Calculated properties

According to DFT-r2SCAN, a neutral Pt-on-Al antisite (next to 6 Al, 6 Ni and 2 Pt) in PtNi5Al6 (Pmmm) (24-atom cell) (remark: doubtful: the result may have an error that comes from the set-up or the analysis) has a mean radial shift ⟨Δr⟩ of the defect's first neighbours (negative if inward) of 0.042 Å.